Computed values

According to PBE, MnMgTe2 (P-4m2, No. 115) has a mean atomic volume of 32.6 Å^3/atom.
According to PBEsol, Rb12IClBr10 (C2/m, No. 12) (at 4.5 GPa) has a mean atomic volume of 28.7 Å^3/atom.